First-principles data

At the rev-vdW-DF2 level, Hf3ZrSSe7 (No. 8) (remark: doubtful: it includes the strain energy of another functional's geometry) shows a heat of formation of -1.40 eV atom⁻¹. According to r2SCAN+rVV10, a sheet of YCl (R-3m) (3 layers) has an E_vac − EF of 4.67 eV. According to rev-vdW-DF2, a neutral Sb vacancy (V_Sb) (site 1 of 2) in GeSb2SeTe3 (No. 160) (28-atom supercell) has an average outward movement of the atoms coordinating the defect site of -0.029 Å and a maximum change in position of a host atom of 0.205 Å. At the PBEsol level, neutral interstitial O (O_i) in CdI2-type palladium ditelluride (27-atom host supercell, Te-rich regime) shows a ΔEf of 0.07 eV. At the LDA level, AuCu3Sn4 (No. 5) shows an a-axis length of 10.92 Å, a cell parameter along the b axis of 7.181 Å and a unit-cell edge length c of 8.279 Å. At the PBE level, the Fe4Ni(010) surface (No. 69) (thickness t = 6.0 Å) shows a surface energy of 2.26 J/m^2. At the PBEsol level, the BiSb3Te6(010) surface (No. 8) (thickness t = 8.5 Å) shows a surface energy of 0.34 J/m^2. At the r2SCAN level, a Sr atom occupying a La lattice site (Sr_La) (6-fold site) in La3Ag4Sn4 (No. 12) (substitution level 1/9) (remark: doubtful: it includes the strain energy of another functional's geometry) shows a substitutional energy of 0.63 eV. At the PBE level, the (010) surface of Zn4S3Se (Cm) (3.9 Å film) shows an electron affinity (EA) of 3.35 eV. According to r2SCAN, Pd3Pt2NiSi2Ge (Pm) has a mass density of 11.76 g/cc, a mean nearest-neighbor separation of 2.411 Å, an a-axis length of 6.398 Å, a cell parameter along the b axis of 3.563 Å, a unit-cell edge length c of 6.410 Å and a conventional unit cell angle β of 119.9 degrees. According to PBEsol, a (001) film of Al2Si2O7 (about 9 Å thick (on the ordered crystal's own axes), with Ga for the outermost Al) has an electron affinity (EA) of 2.77 eV. At the PBEsol level, a Mn atom occupying a Cd lattice site (Mn_Cd) in hexagonal cadmium sulphide (substitution level 1/18) shows a total spin moment per cell of 5 μ_B and a largest on-site spin moment of 4.497 μ_B. According to PBEsol, KGeI3 (R3m) has a calculated energy gap of 0.62 eV. At the r2SCAN level, Ta3Nb5N8 (No. 6) shows a density of states N(E) averaged over approximately EF ± 0.4 eV of 0.162 states/eV per atom. According to PET-OMat-S (machine-learned potential), the (11-20) surface of CoAg (P-6m2) (8.1 Å film) has a surface energy of 0.85 J/m^2. At the PBEsol level, Zr2GeSi3N8 (No. 166) (remark: doubtful) shows a directionally averaged hole effective mass (harmonic mean) of 1.220 m0.